Hf/WC(0001) (W-terminated, clean), single adatom by r2SCAN+rVV10 → distance to the nearest W atom (at the easiest hop's saddle) 2.62 Å, height above the clean surface's outermost atom (at the easiest hop's saddle) 2.12 Å, Bader charge (at the easiest hop's saddle) 0.66 e, magnitude of its Hirshfeld spin moment (at the easiest hop's saddle) 1.03 μB